DFT results

AM05 gives monoclinic ordered Cd0.5Hg0.25Zn0.25Te in Pm (remark: doubtful: it includes the strain energy of another functional's geometry) a Cd3ZnTe4–Hg3ZnTe4 mixing energy (Pm endmembers as reference) of 2.127 meV per atom.